compound	symmetry	method	remark	highest-frequency Γ mode without LO–TO splitting [cm-1]
Na3SeO4H	P-43m	r2SCAN+D4	without LO-TO splitting	857